Calculated properties

At the r2SCAN level, normal Hf-O bond near the interface of a-HfO2 on a-InGaZn4O7 (0.9 Å into the amorphous HfO2 from interface 1, total charge 0, reaction: Hf-O + H2 → Hf-H + H-O) (remark: one path at one site in one model; an end point may not be fully relaxed; more than one step, with one saddle converged; the path dips below its start; only H's modes are counted; not checked against measurements) shows a zero-point energy correction to the forward activation energy, with hydrogen of -0.100 eV, a ΔZPE of the forward barrier for D of -0.071 eV, a ΔE_ZPE,rev (H) of -0.107 eV, a change in reverse barrier height due to zero-point energy, D case of -0.076 eV, a ΔE_ZPE (reaction, H) of 0.007 eV and a ΔE_ZPE (reaction, D) of 0.005 eV.
According to r²SCAN+rVV10, the reaction Mo(C6H6)2 → C12H11Mo* + H* (by C-H scission) at a full inhibitor layer of acetic acid (bound by AcOH → C2H3O* + O* + ½ H2; 3.9 per nm²) on bare Mo(110) slab (1.54 nm² cell) (remark: not checked against measurements; a structure isn't fully relaxed; the top may be a constrained point on the way into the layer) has a transition-state energy relative to the separated reactants of 1.27 eV and a transition-state energy difference between the inhibited and uninhibited surfaces (inhibited − uninhibited, each at its best site) of 4.63 eV.
According to PBEsol ΔSCF on r²SCAN+rVV10 geometries, a surface Al atom (bonded to 6 O; 0.7 Å below the adsorbate-free surface's top heavy atom) beside reacted Cl2 (split into Cl (on O) and Cl (on Al)) on clean α-Al2O3(0001) surface (coverage 0.73 per nm²) (remark: its lab check passed, but had no case like this; its calibration, in a metal, may not carry over; other products may be lower) has an E_B(Al 2p3/2) (adsorbate-free surface E_vac = 0, calibrated to one experimental line) of 78.54 eV.
At the r²SCAN-D4//ωB97X-D3(BJ) level, OH⁻ formation from SiCl(OH)3 by gas-phase DEA with loss of neutral SiCl(OH)2 (remark: not checked against measurements) shows a 0 K thermochemical threshold energy of 3.89 eV.
According to RPBE, CrB-type CaSi (remark: not checked against measurements) has a G/A (ballistic) across (111) of 0.310 ×10¹⁵ S/m² and a mean ballistic G/A, averaged over all planes of 0.275 ×10¹⁵ S/m².
According to r²SCAN-D4//ωB97X-D3(BJ), gaseous Mg(allyl)⁺ (singlet, cation of: (allyl)magnesium) has a ΔE_elec(triplet − singlet) of 0.31 eV.
At the scalar-relativistic ωB97M-V level, the isolated neutral Ir–Pt diatomic system (lowest electronic state found, relative to the separate atoms) (remark: not checked against measurements; lacks spin-orbit coupling, which matters here) shows an interaction energy at a separation of 1.1 Å of 194.2 eV, an interaction energy at a separation of 1.2 Å of 119.3 eV, an interaction energy at a separation of 1.3 Å of 73.48 eV, an interaction energy at a separation of 1.4 Å of 44.97 eV, an interaction energy at a separation of 1.5 Å of 26.81 eV and an interaction energy at a separation of 1.6 Å of 15.28 eV.
According to r2SCAN, an O atom (neighbours Ga at 1.91 Å (which has 4 O), Zn at 1.98 Å (4 O), Zn at 2.06 Å (4 O), In at 2.27 Å (5 O); 2.33 Å from the defect) at an O vacancy (charge +2; the missing O was bonded to 1 Ga and 2 Zn; nearest metals Zn at 2.2 Å, Ga at 2.3 Å, Zn at 2.5 Å, Zn at 3.1 Å and Ga at 3.7 Å) in low-density amorphous InGaZnO4 (5.53 g/cm³) (remark: not checked against measurements; a learned potential made the glass; without the cell's charged background, about 0.2 eV higher per unit of positive charge; with the core hole its sign may differ) has an initial-state O 1s core-level shift (CLS) from the mean O binding energy in the defect-free film of 1.09 eV and an initial-state ΔBE(O 1s) vs. the same atom without the defect of 1.21 eV.
According to HSE06 on r²SCAN geometries, an In atom (bonded to 5 O; 3.27 Å from the defect) at interstitial H (charge +1; as a hydroxyl; nearest metals In at 2.5 Å, In at 2.6 Å, In at 2.7 Å, In at 2.9 Å and In at 3.0 Å) in amorphous InZnO_x (In/Zn = 5/1) (remark: such values missed their lab check, which had only other elements; a learned potential made the glass) has a nuclear quadrupole interaction constant C_Q(¹¹⁵In) of 383 MHz.
According to HSE06 ΔSCF, a C atom (bonded to 3 Si at 1.80 Å; 0.0 Å from the defect's centre; 0.8 Å into the 4H-SiC from the interface at the C face (000-1) of 4H-SiC) at a C dangling bond (backed by three Si) (charge -1; 0.8 Å into the 4H-SiC from the interface at the C face (000-1) of 4H-SiC) in a stack of polar-face SiO2/4H-SiC interface model 4 (remark: atoms' shifts narrowly missed their lab check; one small model of the interface) has a ΔE_B(C 1s) relative to the same atom in the defect-free system of -2.40 eV.
According to r2SCAN, a hafnium–oxygen divacancy in hafnon (HfSiO4) (in its lowest form at each charge) (remark: not checked against measurements) has a minimum principal component of the elastic dipole tensor for q = 0 (positive = expansive) of -4.9 eV, a second-largest principal component of the elastic dipole tensor for charge state 0 (positive if the defect expands the lattice) of 9.1 eV and a largest principal value of the elastic dipole tensor in charge state 0 (positive for lattice expansion) of 20.1 eV.
According to PBEsol on r²SCAN geometries, slip by 1/2[1-10] on (111) in cubic BP [F-43m, #216] (in the shuffle set) (remark: not checked against measurements) has a γ_us (normal relaxation only) of 3481 mJ/m².